Simulation summary

a-In–Ga–Zn–O with cation ratio In:Ga:Zn = 1:2:1, O atom (neighbours Ga at 1.85 Å (which has 4 O), In at 2.10 Å (6 O), In at 2.11 Å (6 O)), defect-free, quenched sample 6, 1 eV broadening, energy scale calibrated to ZnO's measured peak / r²SCAN with half a core hole (remark: not checked against measurements; a learned potential made the glass) / oxygen K-edge photoabsorption cross section at peak 1 of 3: 1.00 Mb / O K-edge XANES peak height (absolute cross section, 2nd of 3 peaks): 1.01 Mb / peak absorption cross section σ_peak at the oxygen K edge (3rd peak out of 3): 0.84 Mb
a-In–Ga–Zn–O with cation ratio In:Ga:Zn = 1:1:2, O atom (neighbours Ga at 1.83 Å (which has 4 O), Zn at 1.92 Å (4 O), Zn at 1.92 Å (4 O); 3.45 Å from the defect) at an O vacancy (charge +2; the missing O was bonded to 4 Zn; nearest metals Zn at 2.2 Å, Zn at 2.5 Å, Zn at 2.6 Å, Ga at 3.3 Å and Ga at 3.6 Å), 1 eV broadening, energy scale calibrated to ZnO's measured peak / r²SCAN with a full core hole (remark: not checked against measurements; a learned potential made the glass) / oxygen K-edge photoabsorption cross section at peak 1 of 2: 1.24 Mb / O K-edge XANES peak height (absolute cross section, 2nd of 2 peaks): 0.48 Mb
Ga₂O₃ in the amorphous state, O atom (neighbours Ga at 1.83 Å (which has 4 O), Ga at 1.89 Å (4 O), Ga at 1.94 Å (5 O)), defect-free, quenched sample 6, 1 eV broadening, energy scale calibrated to ZnO's measured peak / r²SCAN with half a core hole (remark: not checked against measurements; a learned potential made the glass) / oxygen K-edge photoabsorption cross section at peak 1 of 2: 1.18 Mb / O K-edge XANES peak height (absolute cross section, 2nd of 2 peaks): 1.34 Mb
a-In–Ga–Zn–O with cation ratio In:Ga:Zn = 2:1:3, O atom (neighbours Ga at 1.91 Å (which has 4 O), Zn at 2.02 Å (4 O), Zn at 2.07 Å (4 O), In at 2.21 Å (6 O)), defect-free, quenched sample 3, 1 eV broadening, energy scale calibrated to ZnO's measured peak / r²SCAN with half a core hole (remark: not checked against measurements; a learned potential made the glass) / oxygen K-edge photoabsorption cross section at peak 1 of 3: 1.13 Mb / O K-edge XANES peak height (absolute cross section, 2nd of 3 peaks): 1.22 Mb / peak absorption cross section σ_peak at the oxygen K edge (3rd peak out of 3): 1.12 Mb
a-In-Zn-O (cation ratio In:Zn = 5:1), O atom (neighbours Zn at 2.08 Å (which has 4 O), In at 2.09 Å (5 O), In at 2.17 Å (5 O), In at 2.37 Å (6 O)), defect-free, quenched sample 1, 1 eV broadening, energy scale calibrated to ZnO's measured peak / r²SCAN with a full core hole (remark: not checked against measurements; a learned potential made the glass) / oxygen K-edge photoabsorption cross section at peak 1 of 3: 1.22 Mb / O K-edge XANES peak height (absolute cross section, 2nd of 3 peaks): 0.87 Mb / peak absorption cross section σ_peak at the oxygen K edge (3rd peak out of 3): 0.36 Mb
amorphous In-Ga-Zn oxide (In:Ga:Zn = 3:2:1), O atom (neighbours Ga at 2.01 Å (which has 5 O), In at 2.12 Å (5 O), In at 2.12 Å (5 O), Zn at 2.15 Å (5 O)), defect-free, quenched sample 1, 1 eV broadening, energy scale calibrated to ZnO's measured peak / r²SCAN with half a core hole (remark: not checked against measurements; a learned potential made the glass) / oxygen K-edge photoabsorption cross section at peak 1 of 3: 1.09 Mb / O K-edge XANES peak height (absolute cross section, 2nd of 3 peaks): 0.91 Mb / peak absorption cross section σ_peak at the oxygen K edge (3rd peak out of 3): 0.82 Mb
a-In-Ga-O (cation ratio In:Ga = 2:1), O atom (neighbours Ga at 1.86 Å (which has 4 O), Ga at 1.89 Å (6 O), In at 2.17 Å (6 O)), defect-free, quenched sample 8, 1 eV broadening, energy scale calibrated to ZnO's measured peak / r²SCAN with half a core hole (remark: not checked against measurements; a learned potential made the glass) / oxygen K-edge photoabsorption cross section at peak 1 of 2: 1.12 Mb / O K-edge XANES peak height (absolute cross section, 2nd of 2 peaks): 0.99 Mb
amorphous Ga-Zn oxide (Ga:Zn = 1:5), O atom (of a hydroxyl; neighbours Zn at 1.92 Å (which has 4 O), Zn at 2.08 Å (5 O), Zn at 2.09 Å (4 O); H at 1.003 Å; 1.0 Å from the defect) at interstitial H (charge +1; as a hydroxyl; nearest metals Zn at 2.5 Å, Zn at 2.6 Å, Zn at 2.6 Å, Zn at 2.7 Å and Zn at 2.7 Å), 1 eV broadening, energy scale calibrated to ZnO's measured peak / r²SCAN with half a core hole (remark: not checked against measurements; a learned potential made the glass; includes a lasting rearrangement of the glass) / oxygen K-edge photoabsorption cross section at peak 1 of 3: 0.72 Mb / O K-edge XANES peak height (absolute cross section, 2nd of 3 peaks): 1.43 Mb / peak absorption cross section σ_peak at the oxygen K edge (3rd peak out of 3): 0.66 Mb
a-In-Zn-O (cation ratio In:Zn = 1:5), O atom (of a hydroxyl; neighbours Zn at 1.97 Å (which has 5 O), Zn at 2.03 Å (5 O), Zn at 2.10 Å (5 O); H at 0.969 Å; 0.97 Å from the defect) at interstitial H (charge +1; as a hydroxyl; nearest metals Zn at 2.4 Å, Zn at 2.5 Å, Zn at 2.6 Å, Zn at 2.6 Å and Zn at 2.7 Å), 1 eV broadening, energy scale calibrated to ZnO's measured peak / r²SCAN with a full core hole (remark: not checked against measurements; a learned potential made the glass; includes a lasting rearrangement of the glass) / oxygen K-edge photoabsorption cross section at peak 1 of 2: 1.02 Mb / O K-edge XANES peak height (absolute cross section, 2nd of 2 peaks): 1.44 Mb
amorphous In-Ga oxide (In:Ga = 3:1), O atom (neighbours Ga at 1.94 Å (which has 5 O), In at 2.17 Å (6 O), In at 2.26 Å (5 O), In at 2.26 Å (5 O)), defect-free, quenched sample 8, 1 eV broadening, energy scale calibrated to ZnO's measured peak / r²SCAN with a full core hole (remark: not checked against measurements; a learned potential made the glass) / oxygen K-edge photoabsorption cross section at peak 1 of 4: 1.10 Mb / O K-edge XANES peak height (absolute cross section, 2nd of 4 peaks): 0.75 Mb / peak absorption cross section σ_peak at the oxygen K edge (3rd peak out of 4): 0.74 Mb / peak absorption cross section σ_peak at the oxygen K edge (4th peak out of 4): 0.43 Mb
a-Ga-Zn-O (cation ratio Ga:Zn = 2:1), O atom (neighbours Zn at 1.83 Å (which has 3 O), Zn at 1.87 Å (4 O), Zn at 1.89 Å (4 O)), defect-free, quenched sample 6, 1 eV broadening, energy scale calibrated to ZnO's measured peak / r²SCAN with half a core hole (remark: not checked against measurements; a learned potential made the glass) / oxygen K-edge photoabsorption cross section at peak 1 of 2: 1.15 Mb / O K-edge XANES peak height (absolute cross section, 2nd of 2 peaks): 0.63 Mb
a-In-Ga-O (cation ratio In:Ga = 1:1), O atom (neighbours Ga at 1.84 Å (which has 4 O), In at 2.09 Å (5 O), Ga at 2.19 Å (5 O)), defect-free, quenched sample 8, 1 eV broadening, energy scale calibrated to ZnO's measured peak / LAK with a full core hole on r²SCAN geometries (remark: not checked against measurements; a learned potential made the glass) / oxygen K-edge photoabsorption cross section at peak 1 of 5: 1.02 Mb / O K-edge XANES peak height (absolute cross section, 2nd of 5 peaks): 0.63 Mb / peak absorption cross section σ_peak at the oxygen K edge (3rd peak out of 5): 0.62 Mb / peak absorption cross section σ_peak at the oxygen K edge (4th peak out of 5): 0.69 Mb / peak absorption cross section σ_peak at the oxygen K edge (5th peak out of 5): 0.51 Mb
a-In–Ga–Zn–O with cation ratio In:Ga:Zn = 1:4:1, O atom (of a hydroxyl; neighbours Ga at 1.93 Å (which has 4 O), Ga at 1.98 Å (5 O); H at 1.003 Å; 1.0 Å from the defect) at interstitial H (charge +1; as a hydroxyl; nearest metals Ga at 2.3 Å, Ga at 2.4 Å, Ga at 2.7 Å, Ga at 3.0 Å and Ga at 3.0 Å), 1 eV broadening, energy scale calibrated to ZnO's measured peak / r²SCAN with a full core hole (remark: not checked against measurements; a learned potential made the glass) / oxygen K-edge photoabsorption cross section at peak 1 of 2: 1.13 Mb / O K-edge XANES peak height (absolute cross section, 2nd of 2 peaks): 1.26 Mb
amorphous In-Ga-Zn oxide (In:Ga:Zn = 2:3:1), O atom (neighbours Ga at 1.90 Å (which has 4 O), Zn at 2.03 Å (4 O), In at 2.08 Å (4 O), In at 2.41 Å (5 O); 2.58 Å from the defect) at an O vacancy (charge +2; the missing O was bonded to 4 In; nearest metals In at 2.0 Å, In at 2.3 Å, In at 2.3 Å, In at 2.4 Å and Ga at 3.8 Å), 1 eV broadening, energy scale calibrated to ZnO's measured peak / r²SCAN with half a core hole (remark: not checked against measurements; a learned potential made the glass; includes a lasting rearrangement of the glass) / oxygen K-edge photoabsorption cross section at peak 1 of 2: 0.92 Mb / O K-edge XANES peak height (absolute cross section, 2nd of 2 peaks): 1.29 Mb
a-In–Ga–Zn–O with cation ratio In:Ga:Zn = 4:1:1, O atom (of a hydroxyl; neighbours Ga at 2.05 Å (which has 6 O), In at 2.26 Å (5 O), In at 2.34 Å (6 O); H at 0.991 Å; 0.99 Å from the defect) at interstitial H (charge +1; as a hydroxyl; nearest metals Ga at 2.7 Å, In at 2.7 Å, In at 2.8 Å, In at 2.9 Å and In at 3.0 Å), 1 eV broadening, energy scale calibrated to ZnO's measured peak / r²SCAN with a full core hole (remark: not checked against measurements; a learned potential made the glass; includes a lasting rearrangement of the glass) / oxygen K-edge photoabsorption cross section at peak 1 of 4: 0.92 Mb / O K-edge XANES peak height (absolute cross section, 2nd of 4 peaks): 1.11 Mb / peak absorption cross section σ_peak at the oxygen K edge (3rd peak out of 4): 0.95 Mb / peak absorption cross section σ_peak at the oxygen K edge (4th peak out of 4): 0.83 Mb
amorphous InGaZnO4 of low density (5.53 g/cm³), O atom (neighbours Zn at 1.91 Å (which has 3 O), Ga at 1.93 Å (4 O), Zn at 2.12 Å (4 O), In at 2.26 Å (5 O); 2.48 Å from the defect) at an O vacancy (charge +2; the missing O was bonded to 2 In and 1 Zn; nearest metals In at 2.2 Å, In at 2.4 Å, Zn at 2.6 Å, Zn at 3.7 Å and Zn at 3.7 Å), 1 eV broadening, energy scale calibrated to ZnO's measured peak / LAK with a full core hole on r²SCAN geometries (remark: not checked against measurements; a learned potential made the glass) / oxygen K-edge photoabsorption cross section at peak 1 of 2: 1.31 Mb / O K-edge XANES peak height (absolute cross section, 2nd of 2 peaks): 0.74 Mb
amorphous In-Ga oxide (In:Ga = 1:5), O atom (neighbours Ga at 1.98 Å (which has 6 O), In at 2.11 Å (5 O), In at 2.12 Å (5 O)), defect-free, quenched sample 7, 1 eV broadening, energy scale calibrated to ZnO's measured peak / r²SCAN with a full core hole (remark: not checked against measurements; a learned potential made the glass) / oxygen K-edge photoabsorption cross section at peak 1 of 4: 0.76 Mb / O K-edge XANES peak height (absolute cross section, 2nd of 4 peaks): 0.88 Mb / peak absorption cross section σ_peak at the oxygen K edge (3rd peak out of 4): 0.70 Mb / peak absorption cross section σ_peak at the oxygen K edge (4th peak out of 4): 0.34 Mb
a-In–Ga–Zn–O with cation ratio In:Ga:Zn = 3:1:2, O atom (neighbours Zn at 1.95 Å (which has 4 O), In at 2.13 Å (5 O), In at 2.16 Å (5 O), In at 2.17 Å (6 O); 2.59 Å from the defect) at an O vacancy (charge 0; the missing O was bonded to 4 In; nearest metals In at 2.0 Å, In at 2.1 Å, In at 2.2 Å, In at 2.6 Å and Ga at 3.5 Å), 1 eV broadening, energy scale calibrated to ZnO's measured peak / r²SCAN with half a core hole (remark: not checked against measurements; a learned potential made the glass; includes a lasting rearrangement of the glass) / oxygen K-edge photoabsorption cross section at peak 1 of 4: 0.84 Mb / O K-edge XANES peak height (absolute cross section, 2nd of 4 peaks): 0.73 Mb / peak absorption cross section σ_peak at the oxygen K edge (3rd peak out of 4): 0.97 Mb / peak absorption cross section σ_peak at the oxygen K edge (4th peak out of 4): 0.69 Mb
a-In–Ga–Zn–O with cation ratio In:Ga:Zn = 10:1:1, O atom (neighbours Ga at 1.82 Å (which has 4 O), In at 2.08 Å (4 O), In at 2.17 Å (5 O); 2.42 Å from the defect) at an O vacancy (charge +2; the missing O was bonded to 3 In and 1 Ga; nearest metals Ga at 2.2 Å, In at 2.3 Å, In at 2.8 Å and Ga at 3.9 Å), 1 eV broadening, energy scale calibrated to ZnO's measured peak / r²SCAN with half a core hole (remark: not checked against measurements; a learned potential made the glass; includes a lasting rearrangement of the glass) / oxygen K-edge photoabsorption cross section at peak 1 of 2: 1.05 Mb / O K-edge XANES peak height (absolute cross section, 2nd of 2 peaks): 1.07 Mb
a-In–Ga–Zn–O with cation ratio In:Ga:Zn = 2:1:1, mean spectrum of 8 random O atoms, defect-free, quenched sample 7, 1 eV broadening, energy scale calibrated to ZnO's measured peak / r²SCAN with a full core hole (remark: not checked against measurements; a learned potential made the glass) / oxygen K-edge photoabsorption cross section at peak 1 of 2: 0.92 Mb / O K-edge XANES peak height (absolute cross section, 2nd of 2 peaks): 0.81 Mb
a-In–Ga–Zn–O with cation ratio In:Ga:Zn = 1:3:6, O atom (neighbours Ga at 1.93 Å (which has 4 O), Zn at 1.97 Å (4 O), Zn at 1.99 Å (3 O), In at 2.16 Å (5 O); 2.54 Å from the defect) at an O vacancy (charge +2; the missing O was bonded to 1 Ga and 3 Zn; nearest metals Zn at 2.0 Å, Zn at 2.5 Å, Zn at 2.8 Å, Zn at 2.8 Å and Ga at 3.0 Å), 1 eV broadening, energy scale calibrated to ZnO's measured peak / LAK with a full core hole on r²SCAN geometries (remark: not checked against measurements; a learned potential made the glass; includes a lasting rearrangement of the glass) / oxygen K-edge photoabsorption cross section at peak 1 of 3: 1.33 Mb / O K-edge XANES peak height (absolute cross section, 2nd of 3 peaks): 0.65 Mb / peak absorption cross section σ_peak at the oxygen K edge (3rd peak out of 3): 0.43 Mb
a-Ga-Zn-O (cation ratio Ga:Zn = 5:1), O atom (neighbours Ga at 1.90 Å (which has 4 O), Ga at 1.90 Å (5 O), Ga at 2.12 Å (5 O), Zn at 2.14 Å (4 O); 3.09 Å from the defect) at an O vacancy (charge +2; the missing O was bonded to 3 Ga and 1 Zn; nearest metals Ga at 2.1 Å, Ga at 2.3 Å, Ga at 2.8 Å, Zn at 2.9 Å and Ga at 3.1 Å), 1 eV broadening, energy scale calibrated to ZnO's measured peak / r²SCAN with a full core hole (remark: not checked against measurements; a learned potential made the glass; includes a lasting rearrangement of the glass) / oxygen K-edge photoabsorption cross section at peak 1 of 2: 1.14 Mb / O K-edge XANES peak height (absolute cross section, 2nd of 2 peaks): 1.25 Mb
a-Ga-Zn-O (cation ratio Ga:Zn = 1:1), O atom (neighbours Ga at 1.80 Å (which has 4 O), Ga at 1.87 Å (5 O), Ga at 1.88 Å (5 O)), defect-free, quenched sample 2, 1 eV broadening, energy scale calibrated to ZnO's measured peak / r²SCAN with half a core hole (remark: not checked against measurements; a learned potential made the glass) / oxygen K-edge photoabsorption cross section at peak 1 of 3: 0.94 Mb / O K-edge XANES peak height (absolute cross section, 2nd of 3 peaks): 1.15 Mb / peak absorption cross section σ_peak at the oxygen K edge (3rd peak out of 3): 1.00 Mb
a-In–Ga–Zn–O with cation ratio In:Ga:Zn = 5:1:6, O atom (of a hydroxyl; neighbours In at 2.18 Å (which has 5 O), In at 2.22 Å (6 O), In at 2.55 Å (6 O); H at 0.971 Å; 0.97 Å from the defect) at interstitial H (charge +1; as a hydroxyl; nearest metals In at 2.6 Å, In at 2.7 Å, In at 2.7 Å, Zn at 2.9 Å and Ga at 2.9 Å), 1 eV broadening, energy scale calibrated to ZnO's measured peak / r²SCAN with a full core hole (remark: not checked against measurements; a learned potential made the glass; includes a lasting rearrangement of the glass) / oxygen K-edge photoabsorption cross section at peak 1 of 3: 1.42 Mb / O K-edge XANES peak height (absolute cross section, 2nd of 3 peaks): 0.77 Mb / peak absorption cross section σ_peak at the oxygen K edge (3rd peak out of 3): 0.75 Mb
a-In–Ga–Zn–O with cation ratio In:Ga:Zn = 2:2:1, O atom (neighbours Ga at 1.84 Å (which has 4 O), In at 2.11 Å (5 O), In at 2.22 Å (5 O)), defect-free, quenched sample 6, 1 eV broadening, energy scale calibrated to ZnO's measured peak / r²SCAN with a full core hole (remark: not checked against measurements; a learned potential made the glass) / oxygen K-edge photoabsorption cross section at peak 1 of 3: 1.16 Mb / O K-edge XANES peak height (absolute cross section, 2nd of 3 peaks): 0.92 Mb / peak absorption cross section σ_peak at the oxygen K edge (3rd peak out of 3): 0.40 Mb
amorphous In2O3, mean spectrum of 8 random O atoms, defect-free, quenched sample 7, 1 eV broadening, energy scale calibrated to ZnO's measured peak / r²SCAN with half a core hole (remark: not checked against measurements; a learned potential made the glass) / oxygen K-edge photoabsorption cross section at peak 1 of 2: 1.09 Mb / O K-edge XANES peak height (absolute cross section, 2nd of 2 peaks): 0.89 Mb